Simulation summary

At the HSE06 on r2SCAN geometries level, an In atom (neighbours O at 2.10, 2.17, 2.24, 2.24, 2.25 and 2.40 Å; nearest metal Ga at 3.06 Å; 4.6 Å from the defect) at an O vacancy (charge +1; the missing O was bonded to 3 In and 1 Ga; nearest metals Ga at 1.8 Å, In at 2.3 Å, In at 2.6 Å, In at 2.7 Å and In at 3.7 Å) in amorphous phase of In-Ga-Zn-O with 3:2:1 cation stoichiometry (remark: not checked against measurements; a learned potential made the glass; this method's Ga and In couplings were 30 to 70% too small in two measured radicals; the isotropic part lacks core polarization; this form is never the stable one in HSE06) shows a ¹¹⁵In isotropic hyperfine coupling constant of 95.0 MHz, a ¹¹⁵In hyperfine coupling tensor principal component (smallest in magnitude) of 94.0 MHz, a ¹¹⁵In hyperfine interaction along the principal axis of second-strongest coupling of 94.0 MHz and a principal value of A(¹¹⁵In) with the largest magnitude of 99.0 MHz.

At the ωB97X-D3(BJ) level, the reactant complex of the gas-phase protolysis WCl5 + HN(CH3)2 → W(N(CH3)2)Cl4 + HCl (doublet) shows a length of the W–Cl bond that is cleaved in the reaction of 2.30 Å, a Mayer bond order for the tungsten–chlorine bond that undergoes cleavage in the reaction of 1.08, a length of the H–N bond that is cleaved in the reaction of 1.02 Å, a Mayer bond order for the hydrogen–nitrogen bond that undergoes cleavage in the reaction of 0.94, a W-N bond distance (bond that forms during the reaction) of 2.30 Å and a Mayer bond index of the W-N bond that the reaction creates of 0.45.

At the ωB97X-D3(BJ) level, gaseous FeF2⁺ (sextet, cation of: iron difluoride) shows a r(Fe-F) (center to ligand) of 1.690 Å and an angle subtended at Fe by two F atoms of 144 °.

According to r2SCAN, Si-site Te impurity at the 30-degree Shockley partial dislocation in cubic Si in Fd$\bar{3}$m (Burgers vector 1/6⟨112⟩, line along ⟨110⟩, glide plane (111), core structure: glide set, with its core atoms paired along the line, one defect per 15.4 Å of line) (remark: this method missed its lab check) has a binding energy to the dislocation (positive = attractive) at a Fermi level 0.14 eV above the VBM of 0.31 eV and a binding energy to the dislocation (positive = attractive) at a Fermi level 0.73 eV above the VBM of 0.86 eV.

At the HSE06 level, substitutional Y on the Pb site in tetragonal PbTiO$_3$ (remark: a further charge may be stable; this method missed its lab check) shows a maximum stable charge state, q$_{max}$ of 1 e and a lowest thermodynamically stable charge state of 0.00 e.

At the HSE06 ΔSCF on r2SCAN+rVV10 geometries level, a Cl atom (in Cl3Hf; bonded to Hf; accepting an H bond from N; one of 3 alike) of the adsorbed product of the step N-H* + HfCl4 → N-HfCl3* + HCl on GaN(10-10), with one NH2 on each top Ga and one H on each top N (coverage 1.01 per nm²) (remark: its lab check passed, but had no case like this; the product may have lower forms) shows a Cl 2p3/2 binding energy (referenced to the vacuum level of the adsorbate-free surface, calibrated to one measured line) of 202.77 eV.

At the r2SCAN+rVV10 level, one Sn atom on free-standing monolayer h-BN with a single B vacancy whose 3 rim atoms are replaced by O (remark: this method missed its lab check) shows an E$_b$ at the lowest-energy site, relative to the free atom (positive = bound) of 0.61 eV, an energy of the transition state for crossing the sheet, with the free atom as zero of 4.22 eV, an energy of the Sn atom at its global minimum site, bulk Sn as reference of 2.78 eV, an E$_f$ of the penetration transition state (μ_Sn = bulk Sn) of 7.61 eV, a ΔE at the most stable site, relative to an adatom on the defect-free sheet of -0.06 eV and a transition-state energy for passing through the sheet, relative to an adatom on the pristine sheet of 4.77 eV.

According to PBE0-D3(BJ)//ωB97X-D3(BJ), the gas-phase electron-impact dissociative ionization e + CClBrI → CClI⁺ + Br + 2e (remark: not checked against measurements) has a thermochemical threshold at 0 K of 10.99 eV.

At the B2GP-PLYP-D3(BJ)//ωB97X-D3(BJ) level, the gas-phase dissociative ionization e⁻ + ZrF4(SMe2) → ZrF4 + Me2S⁺ + 2 e⁻ (remark: not checked against measurements) shows a thermochemical threshold at 0 K of 9.33 eV.

At the HSE06 (partly with r2SCAN force constants) + T-matrix and Boltzmann transport level, substitutional P on the Mg site in MgO (charge state +3, free-carrier scattering neglected) (remark: the same calculation in r2SCAN missed its lab check on dopants that give free carriers; the defect's scattering is probably a little low) shows a n$_{defect}$ for a 10% reduction in κ$_L$ at 300 K of 3.5e+19 cm⁻³ and a n$_{defect}$ for a 50% reduction in κ$_L$ at 300 K of 7.1e+20 cm⁻³.

At the r2SCAN level, an O atom (bonded to 1 In and 2 Ga at 1.80 to 2.14 Å) in amorphous indium gallium oxide with an atomic In:Ga ratio of 1:2 (no defects, quench #2) (remark: such values missed their lab check; a learned potential made the glass) shows a C_Q (e²qQ/h) of ¹⁷O of 5.11 MHz and an EFG asymmetry parameter η of 0.74.

According to r2SCAN with HSE06 band edges, substitutional P on the Al site in corundum (Al$_2$O$_3$) (remark: a further charge may be stable) has a maximum stable charge state, q$_{max}$ of 2 e and a lowest thermodynamically stable charge state of -4 e.